Computed values

Calculations on B2NP (space group R3m, No. 160) (+1% equibiaxial strain in (0001)) with PET-MAD-S 1.6 (machine-learned potential) yield an energy relative to the unstrained cell of 2.460 meV/atom and a mean in-plane stress, positive in tension of 4.554 GPa.
Calculations on zincblende indium(III) arsenide (space group F-43m, No. 216) (+1% equibiaxial strain in (001)) with GGA-PBE yield an energy relative to the unstrained cell of 0.954 meV/atom and a mean in-plane stress, positive in tension of 0.653 GPa.
With GGA-PBE, we obtain for alpha-lithia (+1.2% equibiaxial strain in (110)) (remark: doubtful: it includes the strain energy of another functional's geometry) an energy relative to the unstrained cell of -0.475 meV/atom.
Calculations on TaNbN (space group Cm, No. 8) (+1.6% equibiaxial strain in (001)) with MACE-MPA-0 (machine-learned potential) yield an energy relative to the unstrained cell of 7.873 meV/atom and a mean in-plane stress, positive in tension of 5.748 GPa.
Calculations on titania-II (-3% axial strain along [010] at fixed cross-section) with Buckingham (force field) yield an energy relative to the unstrained cell of 10.61 meV/atom and a uniaxial stress, positive in tension of -11.67 GPa.
With SevenNet-l3i5 (machine-learned potential), we obtain for AsTe (space group Fm-3m, No. 225) (-1% equibiaxial strain in (001)) an energy relative to the unstrained cell of 2.764 meV/atom and a mean in-plane stress, positive in tension of -1.704 GPa.
With PET-OMat-S+D3(BJ) (machine-learned potential), we obtain for CdHgAsBr (space group R3m) (-3.6% uniaxial strain along [0001]) an energy relative to the unstrained cell of 5.299 meV/atom and a uniaxial stress, positive in tension of -1.519 GPa.
With SevenNet-l3i5 (machine-learned potential), we obtain for Sn3Ge2SiN8 (space group Pm, No. 6) (-1.5% uniaxial strain parallel to [100]) an energy relative to the unstrained cell of 0.981 meV/atom and a uniaxial stress, positive in tension of -1.418 GPa.
Calculations on zincblende cadmium telluride (space group F-43m, No. 216) (+1% axial strain along [001] at fixed cross-section) with Stillinger-Weber (force field) yield an energy relative to the unstrained cell of 0.474 meV/atom and a uniaxial stress, positive in tension of 0.439 GPa.
Calculations on rhombohedral barium titanium oxide (space group R3m, No. 160) (under biaxial strain of +3% in the (0001) plane, other dimensions fixed) with PET-OMAD-S (machine-learned potential) yield an energy relative to the unstrained cell of 20.66 meV/atom and a mean in-plane stress, positive in tension of 7.935 GPa.
Calculations on RuIr3O8 (space group R-3) (-1.6% biaxial strain in the (0001) plane) with MACE-MPA-0 (machine-learned potential) yield an energy relative to the unstrained cell of 7.701 meV/atom and a mean in-plane stress, positive in tension of -7.811 GPa.
With r²SCAN, we obtain for ZrSiC2 (space group P3m1, No. 156) (+2% equibiaxial strain in (0001)) an energy relative to the unstrained cell of 10.06 meV/atom and a mean in-plane stress, positive in tension of 5.906 GPa.
Calculations on ordered W0.5Mo0.5S2 (space group R3m, No. 160) (+1% equibiaxial strain in (0001)) with PET-OMat-S+D3(BJ) (machine-learned potential) yield an energy relative to the unstrained cell of 2.943 meV/atom and a mean in-plane stress, positive in tension of 2.615 GPa.
With PET-MAD-S 1.6+D3(BJ) (machine-learned potential), we obtain for ordered In0.25Ga0.75S (space group P3m1, No. 156) (+2% equibiaxial strain in (0001)) an energy relative to the unstrained cell of 7.253 meV/atom and a mean in-plane stress, positive in tension of 2.463 GPa.
With GGA-PBE, we obtain for Ti2N2O (space group Cmc2_1, No. 36) (-3% uniaxial strain parallel to [001]) an energy relative to the unstrained cell of 4.106 meV/atom and a uniaxial stress, positive in tension of -2.348 GPa.
Calculations on LaYO3 (space group P3m1) (+2.4% uniaxial strain along [1-100], other dimensions held) with LDA yield an energy relative to the unstrained cell of 6.004 meV/atom and a uniaxial stress, positive in tension of 5.434 GPa.
With SevenNet-0 (machine-learned potential), we obtain for Au3Ag2In2Sn2 (space group Imm2) (-1.5% biaxial strain in the (100) plane) an energy relative to the unstrained cell of 1.079 meV/atom and a mean in-plane stress, positive in tension of -0.507 GPa.
Calculations on half-Heusler TaFeSb (+3% axial strain along [110] at fixed cross-section) with CHGNet 0.3.0 (machine-learned potential) yield an energy relative to the unstrained cell of 7.993 meV/atom and a uniaxial stress, positive in tension of 4.569 GPa.
Calculations on akimotoite (MgSiO3) (space group R-3) (-1% biaxial strain in the (0001) plane) with GGA-PBEsol yield an energy relative to the unstrained cell of 3.063 meV/atom and a mean in-plane stress, positive in tension of -5.532 GPa.
Calculations on YScGaN3 (space group P3m1, No. 156) (under biaxial strain of +1.5% in the (0001) plane, other dimensions fixed) with PET-OMat-S+D3(BJ) (machine-learned potential) yield an energy relative to the unstrained cell of 7.535 meV/atom and a mean in-plane stress, positive in tension of 6.610 GPa.
Calculations on TlBPAs (space group R3m, No. 160) (under biaxial strain of -3% in the (11-20) plane, other dimensions fixed) with PET-OMAD-S (machine-learned potential) yield an energy relative to the unstrained cell of 23.10 meV/atom and a mean in-plane stress, positive in tension of -6.637 GPa.
Calculations on zinc germanium nitride (ZnGeN2) (space group P3m1, No. 156) (+0.8% uniaxial strain parallel to [11-20]) with PET-OMAD-S (machine-learned potential) yield an energy relative to the unstrained cell of 0.509 meV/atom and a uniaxial stress, positive in tension of 1.722 GPa.
With SevenNet-l3i5 (machine-learned potential), we obtain for Co3Cu3Sn2 (space group Amm2, No. 38) (-3% equibiaxial strain in (001)) an energy relative to the unstrained cell of 12.96 meV/atom and a mean in-plane stress, positive in tension of -5.007 GPa.
Calculations on a sheet of V2O5 (+0.75% biaxial strain in its plane) with revPBE yield an energy relative to the unstrained cell of 0.673 meV/atom and a mean in-plane stress, positive in tension of 0.882 N/m.
Calculations on Si2GeSn (space group R3m) (+2.4% uniaxial strain along [1-100]) with GGA-PBEsol yield an energy relative to the unstrained cell of 4.507 meV/atom and a uniaxial stress, positive in tension of 2.504 GPa.
With SCAN, we obtain for 3C-SiC (space group F-43m) (+3% biaxial strain in the (001) plane) an energy relative to the unstrained cell of 24.82 meV/atom and a mean in-plane stress, positive in tension of 12.48 GPa.
Calculations on ZrAl (space group P4/mmm, No. 123) (+0.8% uniaxial strain parallel to [001]) with EAM (force field) yield an energy relative to the unstrained cell of 0.098 meV/atom and a uniaxial stress, positive in tension of 0.193 GPa.
Calculations on strontium aluminum niobate (Sr2AlNbO6) (space group P4/mmm, No. 123) (+1.5% uniaxial strain parallel to [100]) with GGA-PBEsol yield an energy relative to the unstrained cell of 2.393 meV/atom and a uniaxial stress, positive in tension of 4.330 GPa.
Calculations on YScSi2O7 (space group C2, No. 5) (+0.75% equibiaxial strain in (001)) with PET-OMat-S (machine-learned potential) yield an energy relative to the unstrained cell of 0.886 meV/atom and a mean in-plane stress, positive in tension of 1.537 GPa.
Calculations on ordered Sc0.6Ga0.4N (space group C2/m, No. 12) (-2.25% equibiaxial strain in (100)) with PET-OMAD-S+D3(BJ) (machine-learned potential) yield an energy relative to the unstrained cell of 14.80 meV/atom and a mean in-plane stress, positive in tension of -10.57 GPa.
Calculations on a free-standing 2D crystal of Sb2OTe2 (strained -1.5% along both in-plane axes) with PET-MAD-S 1.6+D3(BJ) (machine-learned potential) yield an energy relative to the unstrained cell of 3.163 meV/atom and a mean in-plane stress, positive in tension of -0.748 N/m.
Calculations on SiGe (space group P3m1) (-0.75% uniaxial strain along [0001]) with PET-OMat-S (machine-learned potential) yield an energy relative to the unstrained cell of 0.604 meV/atom and a uniaxial stress, positive in tension of -1.194 GPa.